Calculations on the reaction [C5H14NSi]* + HfCp(NMe2)3 → NMe2* + [C5H14NSi]Hf(C5H5)(NMe2)2* (HfCp(NMe2)3 = (cyclopentadienyl)tris(dimethylamido)hafnium) at a full inhibitor layer of (dimethylamino)trimethylsilane (bound by SiMe3(NMe2) → SiC5H14N* + ½ H2; 2.0 per nm²) on bare tungsten(110) (surface cell area 1.48 nm², p = 10 Pa) with transition-state theory on rev-vdW-DF2//r2SCAN+rVV10 (remark: not checked against measurements; from a constrained structure, not a true saddle; the final products' energy is unknown; with estimated vibrations) yield a log10 of the net rate per site in s⁻¹, ignoring competing reactions (150 °C) of -37.5, a log10 of the net rate per site in s⁻¹, ignoring competing reactions (250 °C) of -31.7 and a log10 of the net rate per site in s⁻¹, ignoring competing reactions (350 °C) of -27.7.
Calculations on the reaction N-H* + Hf(NMe2)4 → N-Hf(NMe2)3* + HNMe2 (Hf(NMe2)4 = tetrakis(dimethylamido)hafnium) at a full inhibitor layer of (dimethylamino)trimethylsilane (bound by SiMe3(NMe2) + H* → SiC3H9* + C2H7N; 2.0 per nm²) on β-Si3N4(0001) with 6.0 OH and 6.0 NH per nm² (1.50 nm² cell, gas at 10 Pa) with transition-state theory on ωB97M-V//r2SCAN+rVV10 (remark: not checked against measurements; from a constrained structure, not a true saddle; the final products' energy is unknown; the slab has a lower form; with estimated vibrations) yield a log10 of the net rate per site in s⁻¹, ignoring competing reactions (150 °C) of -62.0, a log10 of the net rate per site in s⁻¹, ignoring competing reactions (250 °C) of -50.7 and a log10 of the net rate per site in s⁻¹, ignoring competing reactions (350 °C) of -43.0.
Calculations on the reaction O-[C3H9Si]* + MoO2Cl2 → O-MoOCl2(O[C3H9Si])* at a full inhibitor layer of (dimethylamino)trimethylsilane (bound by SiMe3(NMe2) + H* → SiC3H9* + C2H7N; 3.9 per nm²), less one molecule per cell, on non-crystalline Ta2O5 with 4.7 surface OH groups per square nanometer (surface cell area 1.27 nm², p = 10 Pa) with transition-state theory on r2SCAN+rVV10 (remark: not checked against measurements; one patch of a glass that a learned potential made; the product can fall back, so it assumes a further step that takes 1 s; the slab has a lower form; with estimated vibrations) yield a log10 of the net rate per site in s⁻¹, ignoring competing reactions (250 °C) of -12.2, a log10 of the net rate per site in s⁻¹, ignoring competing reactions (400 °C) of -10.2 and a log10 of the net rate per site in s⁻¹, ignoring competing reactions (550 °C) of -10.7.
With transition-state theory on rev-vdW-DF2//r2SCAN+rVV10, we obtain for the reaction [C2F3O2]* + Hf(NMe2)4 → NMe2* + [C2F3O2]Hf(NMe2)3 (Hf(NMe2)4 = tetrakis(dimethylamido)hafnium) at a full inhibitor layer of CF3COOH (bound by CF3COOH + OH* → C2O2F3* + H2O; 3.4 per nm²) on non-crystalline SiO2 with 4.1 surface OH groups per square nanometer (surface cell area 1.45 nm², p = 10 Pa) (remark: not checked against measurements; a higher saddle may lie on the way; from a constrained structure, not a true saddle; one patch of a glass that a learned potential made; the by-product is still bonded; the separated products may be too high; the slab has a lower form; with estimated vibrations) a log10 of the net rate per site in s⁻¹, ignoring competing reactions (150 °C) of -3.5, a log10 of the net rate per site in s⁻¹, ignoring competing reactions (250 °C) of -3.9 and a log10 of the net rate per site in s⁻¹, ignoring competing reactions (350 °C) of -4.1.
With transition-state theory on r2SCAN+rVV10, we obtain for the reaction AlMe3 → AlMe2* + Me* (AlMe3 = trimethylaluminium) at a full inhibitor layer of bis(dimethylamino)dimethylsilane (bound by SiMe2(NMe2)2 + H* → SiC4H12N* + C2H7N; 1.8 per nm²) on non-crystalline Al2O3 with 7.2 surface OH groups per square nanometer (surface cell area 1.11 nm², p = 10 Pa) (remark: not checked against measurements; from a constrained structure, not a true saddle; one patch of a glass that a learned potential made; the product can fall back, so it assumes a further step that takes 1 s; the slab has a lower form; the true top may be higher; with estimated vibrations) a log10 of the net rate per site in s⁻¹, ignoring competing reactions (150 °C) of -11.9, a log10 of the net rate per site in s⁻¹, ignoring competing reactions (250 °C) of -9.7 and a log10 of the net rate per site in s⁻¹, ignoring competing reactions (350 °C) of -10.0.
Calculations on the reaction O-[C4H12NSi]* + Hf(NMe2)4 → O-Hf(NMe2)3* + [C4H12NSi]NMe2* (Hf(NMe2)4 = tetrakis(dimethylamido)hafnium) at a full inhibitor layer of bis(dimethylamino)dimethylsilane (bound by SiMe2(NMe2)2 + H* → SiC4H12N* + C2H7N; 2.0 per nm²) on non-crystalline TiO2 with 4.1 surface OH groups per square nanometer (surface cell area 1.46 nm², p = 10 Pa) with transition-state theory on r2SCAN+rVV10 (remark: not checked against measurements; from a constrained structure, not a true saddle; one patch of a glass that a learned potential made; the product can fall back, so it assumes a further step that takes 1 s; the true top may be higher; with estimated vibrations) yield a log10 of the net rate per site in s⁻¹, ignoring competing reactions (150 °C) of -9.8, a log10 of the net rate per site in s⁻¹, ignoring competing reactions (250 °C) of -11.6 and a log10 of the net rate per site in s⁻¹, ignoring competing reactions (350 °C) of -12.8.
Calculations on the reaction [C4H9S]* + Hf(NMe2)4 → NMe2* + [C4H9S]Hf(NMe2)3 (Hf(NMe2)4 = tetrakis(dimethylamido)hafnium) at a full inhibitor layer of butanethiol (bound by BuSH + OH* → C4H9S* + H2O; 3.3 per nm²) on non-crystalline HfO2 with 6.7 surface OH groups per square nanometer (surface cell area 1.19 nm², p = 10 Pa) with transition-state theory on optB88-vdW//r2SCAN+rVV10 (remark: not checked against measurements; from a constrained structure, not a true saddle; one patch of a glass that a learned potential made; with estimated vibrations) yield a log10 of the net rate per site in s⁻¹, ignoring competing reactions (150 °C) of -8.7, a log10 of the net rate per site in s⁻¹, ignoring competing reactions (250 °C) of -8.5 and a log10 of the net rate per site in s⁻¹, ignoring competing reactions (350 °C) of -8.4.
With transition-state theory on rev-vdW-DF2//r2SCAN+rVV10, we obtain for the reaction Ru(EtCp)(dmpd) → C14H19Ru* + H* (by C-H scission, with the H going to the surface's N; Ru(EtCp)(dmpd) = (2,4-dimethylpentadienyl)(ethylcyclopentadienyl)ruthenium) on bare (100) face of TiN (surface cell area 1.16 nm², p = 10 Pa) (remark: this method missed its lab check on sticking probabilities; the product can fall back, so it assumes a further step that takes 1 s; with estimated vibrations) a log10 of the net rate per site in s⁻¹, ignoring competing reactions (150 °C) of -12.6, a log10 of the net rate per site in s⁻¹, ignoring competing reactions (250 °C) of -12.8, a log10 of the net rate per site in s⁻¹, ignoring competing reactions (350 °C) of -13.0 and a log10 of the net rate per site in s⁻¹, ignoring competing reactions (450 °C) of -13.0.
With transition-state theory on r2SCAN+rVV10, we obtain for the reaction C2H5* → C2H4 + H* at a full inhibitor layer of iodoethane (bound by EtI → C2H5* + I*; 2.7 per nm²) on bare copper(111) (A = 1.48 nm² per cell) (remark: this method missed its lab check on layers' densities and losses) a log10 of the net rate per site in s⁻¹, ignoring competing reactions (150 °C) of 5.0, a log10 of the net rate per site in s⁻¹, ignoring competing reactions (250 °C) of 6.5, a log10 of the net rate per site in s⁻¹, ignoring competing reactions (350 °C) of 7.5 and a log10 of the net rate per site in s⁻¹, ignoring competing reactions (450 °C) of 8.2.
Calculations on the reaction [C4H9S]* + MoCl5 → Cl* + [C4H9S]MoCl4 at a full inhibitor layer of butanethiol (bound by BuSH → C4H9S* + ½ H2; 5.7 per nm²), less one molecule per cell, on bare ruthenium(0001) (surface cell area 1.57 nm², p = 10 Pa) with transition-state theory on rev-vdW-DF2//r2SCAN+rVV10 (remark: not checked against measurements; from a constrained structure, not a true saddle; the adsorbed precursor is ionized, so this holds only at about one per cell; the separated products may be too high; the top may be a constrained point on the way into the layer; with estimated vibrations) yield a log10 of the net rate per site in s⁻¹, ignoring competing reactions (250 °C) of -2.9, a log10 of the net rate per site in s⁻¹, ignoring competing reactions (400 °C) of 0.5 and a log10 of the net rate per site in s⁻¹, ignoring competing reactions (550 °C) of 1.5.
With transition-state theory on rev-vdW-DF2//r2SCAN+rVV10, we obtain for the reaction MoO2Cl2 → MoO2Cl* + Cl* at a full inhibitor layer of isopropanol (bound by iPrOH → C3H7O* + ½ H2; 3.9 per nm²), less one molecule per cell, on bare molybdenum(110) (surface cell area 1.54 nm², p = 10 Pa) (remark: not checked against measurements; an upper limit; with estimated vibrations) a log10 of the net rate per site in s⁻¹, ignoring competing reactions (250 °C) of 4.2, a log10 of the net rate per site in s⁻¹, ignoring competing reactions (400 °C) of 4.2 and a log10 of the net rate per site in s⁻¹, ignoring competing reactions (550 °C) of 4.1.
With transition-state theory on optB88-vdW//r2SCAN+rVV10, we obtain for the reaction Ru(EtCp)2 → C14H17Ru* + H* (by C-H scission; Ru(EtCp)2 = bis(ethylcyclopentadienyl)ruthenium) at a full inhibitor layer of butanal (bound by butanal → C4H7O* + ½ H2; 6.1 per nm²) on bare Co(0001) (1.47 nm² cell, gas at 10 Pa) (remark: not checked against measurements; a structure isn't fully relaxed; from a constrained structure, not a true saddle; the final products' energy is unknown; the inhibitors move aside, over an unknown barrier; with estimated vibrations) a log10 of the net rate per site in s⁻¹, ignoring competing reactions (150 °C) of -43.7, a log10 of the net rate per site in s⁻¹, ignoring competing reactions (250 °C) of -35.6 and a log10 of the net rate per site in s⁻¹, ignoring competing reactions (350 °C) of -30.1.
With transition-state theory on rev-vdW-DF2//r2SCAN+rVV10, we obtain for the reaction O-[C3H9Si]* + Hf(NMe2)4 → O-Hf(NMe2)3* + [C3H9Si]NMe2 (Hf(NMe2)4 = tetrakis(dimethylamido)hafnium) at a full inhibitor layer of (dimethylamino)trimethylsilane (bound by SiMe3(NMe2) + H* → SiC3H9* + C2H7N; 2.7 per nm²) on a-WO3 with 4.1 OH/nm² (W native oxide model) (surface cell area 1.46 nm², p = 10 Pa) (remark: not checked against measurements; a lower path may exist; a surface atom is drawn up, over an unknown barrier; an unconfirmed saddle; one patch of a glass that a learned potential made; with estimated vibrations) a log10 of the net rate per site in s⁻¹, ignoring competing reactions (150 °C) of -29.2, a log10 of the net rate per site in s⁻¹, ignoring competing reactions (250 °C) of -24.7 and a log10 of the net rate per site in s⁻¹, ignoring competing reactions (350 °C) of -21.6.